First-principles data

We ran r2SCAN+SOC on a neutral Cu vacancy in Ag2CuSn (space group P4/mmm) (32-atom cell, from the pure elements) and found that its energy of formation is 0.00 eV. When the point defect V_{Ta}[0] in Ta2WCo9 (space group P4/mmm, #123) (48-atom cell, chemical potentials of the pure elements) is calculated with r2SCAN+rVV10 (remark: doubtful: it includes the strain energy of another functional's geometry), the energy of formation is 2.42 eV. We ran AM05 on the point defect V_{Mg}[0] (next to 10 Mg and 2 Y) in Mg14YSn (space group P-6m2, #187) (32-atom cell, chemical potentials of the pure elements) (remark: doubtful: it includes the strain energy of another functional's geometry) and found that its energy of formation is 1.33 eV. We ran rMS-RPBEl on a neutral W vacancy (site 1 of 2) in Nb5W3 (space group P4/mmm) (32-atom cell, Nb-rich) (remark: doubtful: it includes the strain energy of another functional's geometry) and found that its energy of formation is 2.75 eV. We ran HSE06 on a neutral Sn vacancy (site 7 of 7) in Sn7Ge9 (space group P3m1) (48-atom cell, Ge-rich) (remark: doubtful: it includes the strain energy of another functional's geometry) and found that its energy of formation is 2.55 eV. When the point defect Zn_{Mg}[0] (site 1 of 2) in Mg2Zn4SSe5 (space group P3m1, #156) (48-atom cell, chemical potentials of the pure elements) is calculated with r²SCAN, the energy of formation is 1.21 eV. We ran r²SCAN on the point defect Sc_{La}[0] (site 2 of 2) in La3ScO6 (space group Amm2, #38) (30-atom cell, chemical potentials of the pure elements) and found that its energy of formation is 0.74 eV. We ran HSE06 on the point defect V_{Rh}[0] in AgRhF5 (space group C2/c, #15) (28-atom cell, chemical potentials of the pure elements) (remark: doubtful: it includes the strain energy of another functional's geometry) and found that its energy of formation is 6.06 eV. We ran r2SCAN+D3(BJ)-ATM on the point defect H_{i}[0] in Ti6TaAlC4 (space group P-6m2, #187) (48-atom cell, chemical potentials of the pure elements) and found that its energy of formation is -0.79 eV. When the point defect Kr_{i}[0] in RbMgIrCl6 (space group P312, #149) (27-atom cell, chemical potentials of the pure elements) is calculated with GGA-PBEsol, the energy of formation is 0.49 eV. When the point defect Si_{i}[0] in La2Pt4AlSi3 (space group C222, #21) (30-atom cell, chemical potentials of the pure elements) is calculated with HSE06 (remark: doubtful: it includes the strain energy of another functional's geometry), the energy of formation is 1.42 eV. When the point defect V_{Ga}[0] (4-fold site) in Ba6Ga5O (space group R-3c, #167) (24-atom cell, chemical potentials of the pure elements) is calculated with MACE-MPA-0 (machine-learned potential), the energy of formation is 1.43 eV. When the point defect V_{C}[0] in Si5C (space group P2/m, #10) (48-atom host supercell, Si-rich regime) is calculated with GGA-PBEsol, the energy of formation is 2.26 eV. When the point defect Al_{Fe}[0] in FeGaAl (space group I4mm, #107) (27-atom cell, chemical potentials of the pure elements) is calculated with mBEEF (remark: doubtful: it includes the strain energy of another functional's geometry), the energy of formation is 1.81 eV. When the point defect V_{Zn}[0] (site 1 of 2) in Cd3Zn2SeTe4 (space group R3m, #160) (40-atom cell, chemical potentials of the pure elements) is calculated with r²SCAN (remark: doubtful), the energy of formation is 2.53 eV. When a neutral Rb interstitial in RbHS (space group R3m) (36-atom cell, from the pure elements) is calculated with HSE06 (remark: doubtful: it includes the strain energy of another functional's geometry), the energy of formation is 2.15 eV. We ran TM on the point defect Cu_{i}[0] in MnSn4Te5 (space group I4, #79) (30-atom cell, chemical potentials of the pure elements) (remark: not the ground state; doubtful: it includes the strain energy of another functional's geometry) and found that its energy of formation is 1.16 eV. We ran r2SCAN+D3(BJ)-ATM on the point defect Li_{i}[0] in CsClF6 (space group R-3, #148) (24-atom cell, chemical potentials of the pure elements) (remark: doubtful: it includes the strain energy of another functional's geometry) and found that its energy of formation is -4.10 eV. We ran r²SCAN on the point defect V_{Rb}[0] in RbNaMg2P2 (space group P4mm, #99) (24-atom cell, chemical potentials of the pure elements) and found that its energy of formation is 2.42 eV. When the point defect V_{Ga}[0] (site 3 of 3) in Ga2Al2PAs3 (space group Cm, #8) (32-atom cell, chemical potentials of the pure elements) is calculated with r²SCAN, the energy of formation is 4.20 eV. When the point defect V_{P}[0] (site 2 of 3) in In8P3Sb5 (space group R3m, #160) (48-atom cell, chemical potentials of the pure elements) is calculated with PBEsol+D3(BJ) (remark: doubtful: it includes the strain energy of another functional's geometry), the energy of formation is 1.94 eV. We ran r²SCAN on the point defect Ti_{Hf}[0] in HfTiN2 (space group R-3m, #166) (28-atom cell, chemical potentials of the pure elements) (remark: doubtful) and found that its energy of formation is -0.13 eV. When a neutral Na interstitial in RbNaIrF6 (space group P312) (27-atom cell, from the pure elements) is calculated with r2SCAN+D3(BJ), the energy of formation is -3.19 eV. We ran r²SCAN on a neutral N vacancy (site 1 of 5) in Hf5TiCN5 (space group Pm) (24-atom cell, from the pure elements) (remark: doubtful) and found that its energy of formation is 3.39 eV.